Simulation summary

| crystal | space group | functional | average Bader volume of Pb [Å^3] | average Bader volume of Pd [Å^3] | average Bader volume of O [Å^3] |
|---|---|---|---|---|---|
| PbPdO2 | No. 74 | r2SCAN | 21.4 | 16.4 | 11.5 |